- amorphous InGaZnO4 with a low mass density of 5.53 g cm⁻³, O atom (bonded to 1 In, 2 Ga and 1 Zn; 2.67 Å from the defect) at an O vacancy (charge +2; the missing O was bonded to 2 In and 2 Ga; nearest metals In at 2.3 Å, Ga at 2.5 Å, In at 2.6 Å, Ga at 3.0 Å and Ga at 3.3 Å): r²SCAN (remark: such values missed their lab check; a learned potential made the glass) NQCC C_Q for ¹⁷O 2.37 MHz, electric field gradient asymmetry parameter 0.84